Simulation summary

diamond cubic Si [Fd-3m, #227], C_Si, uncharged by HSE → on-site IFC of C (isotropic) 14.6 eV/Å²
H interstitial near the amorphous Al2O3/amorphous In3GaZn2O8 interface, depth of 0.5 Å in amorphous In3GaZn2O8 from interface 1, 1 O neighbor(s) in charge state +1, 1 Ga and 1 Zn neighbor(s) in charge state -1 by HSE (remark: one site in one model; this method missed its lab check) → effective U for charge state 0 -3.77 eV
anatase TiO2 with beryllium replacing 1 of the titanium atoms and 1 beryllium interstitial in every 8 formula units, most stable of the configurations tested, unstressed by GGA-PBEsol (remark: the same calculation in r2SCAN+rVV10 missed its lab check; the rutile cell is partly reconstructed; these methods wrongly put other TiO2 phases below rutile) → total energy with respect to the rutile phase 109.7 meV per formula unit
the reaction Al(CH3)2Cl* → Al(CH3)2* + Cl* on Al-terminated γ-TiAl(110) precovered with 8.8 Cl per nm², 1.37 nm² cell by harmonic transition-state theory on optB88-vdW//rev-vdW-DF2 (remark: the same calculation in rev-vdW-DF2 missed its lab check on clean surfaces' barriers; the surface itself rearranges; the layer rearranges into a lower form than its reference; an adsorbed state may be short-lived; the barrier may be far too high, as the path may not begin at the reactant's lowest pose; counts from the reactant's rearranged layer; the search may have missed a lower arrangement of the layer; may include a further rebuilding of the surface; the layer is metastable; getting through the layer probably has a higher barrier; may be too fast, as any rise to the separated fragments isn't counted) → log10 k_fwd (s⁻¹) at 200 °C -5.3, log10 k_fwd (s⁻¹) at 300 °C -2.7, log10 k_fwd (s⁻¹) at 400 °C -0.9
CsCl-type NiAl(110)/27.6 O atoms per nm²/CsCl-type NiAl(110) junction, stacking from bottom to top, close-packed rows parallel by LDA + Landauer transport (remark: the same calculation in r2SCAN missed its lab check on sharp joins of pure metals; an idealized interface; tunneling, so only an order of magnitude; its magnetic state is unsure; a lower structure may exist) → RA product 121 fΩ m², mean electron reflectance 99.2 %, area-normalised Landauer conductance, G/A 0.008216 ×10¹⁵ S/m²
hydroxylated α-Al2O3(0001), with 15.3 bridging OH per nm², reaction O-H* + Hf(OMe)4 → O-Hf(OMe)3* + MeOH (first ligand exchange), 1.37 nm² cell by rev-vdW-DF2//r2SCAN+rVV10 (remark: not checked against measurements) → E_ads before reaction (negative = bound) -1.71 eV, reaction energy from separated reactants to separated products -1.33 eV, ΔE_rxn from the separated reactants to the separated products, at the most favourable site found -1.41 eV, reaction energy excluding product desorption (separated reactants to adsorbed products) -2.01 eV, desorption energy of the gaseous product 0.67 eV
argutite (GeO2), C_O, neutral defects, 1 × 10²⁰ cm⁻³, directionally averaged by HSE06 (partly with r2SCAN force constants) + T-matrix and Boltzmann transport (remark: the same calculation in r2SCAN missed its lab check; the change in the bonds probably reaches beyond the atoms calculated) → phonon thermal conductivity at 200 K 75.0 W/m-K, phonon thermal conductivity at 400 K 33.0 W/m-K, phonon thermal conductivity at 600 K 21.3 W/m-K
rock salt GaN with Sc on 45.8% of the cation sites, stress-free, one quasi-random Ga26Sc22N48 cell by r²SCAN → lattice constant a 4.361 angstrom
W (110), bare, reaction [CH3S]* + MoCl5 → Cl* + [CH3S]MoCl4 at a full inhibitor layer of methanethiol (bound by MeSH → CH3S* + ½ H2; 8.1 per nm²), less one molecule per cell,, supercell area 1.48 nm², p_gas = 10 Pa by transition-state theory on r2SCAN+rVV10 (remark: not checked against measurements; each molecule is taken to wait as the bound ion; from a constrained structure, not a true saddle; the adsorbed precursor is ionized, so this holds only at about one per cell; the products lie above the transition state; the reference layer relaxed to a lower form; with estimated vibrations) → activation energy of the reaction from the adsorbed state, from the local Arrhenius slope at 400 °C 1.43 eV, base-10 logarithm of the Arrhenius A factor for reaction from the adsorbed precursor state in s⁻¹ at 400 °C 11.4, log10 of the forward rate constant from the adsorbed state (s⁻¹) at 400 °C 0.7
α-quartz SiO2 [P3221], Ga on Si's site next to interstitial H, charge -1, spin 1/2, about C1 symmetry, nucleus: Si with 4 O at 1.57 to 1.63 Å, 3.23 Å from the atom with the most spin by DD-PBE0 on HSE06 geometries (remark: this charge is never the stable one; the isotropic part lacks core polarization) → isotropic HFCC of ²⁹Si -12.7 MHz, axial component b of the ²⁹Si hyperfine tensor (A∥ = a + 2b) -1.30 MHz
zinc-blende SiGe, Co_i, ordered alloy, total magnetic moment 2 μB for q = +1 and 3 μB for q = 0 by HSE (remark: such values missed their lab check) → FWHM at 0 K of the luminescence from electron capture by a centre of charge +1 0.04 eV, photoluminescence linewidth at 0 K for recombination of a valence-band hole with the defect in charge state 0 0.04 eV
B-O bond-breaking reaction of water with the borosilicate glass model B(OH)2-OSi(OH)3 in aqueous solution (aided by H3PO4), associative pathway, 3 additional explicit waters, etchant concentration 1 mol/L by B3LYP-D4/C-PCM (remark: this method missed its lab check) → free energy difference at 25 °C between the two points that fix the ωB97M-V barrier (upper minus lower) 44.2 kJ/mol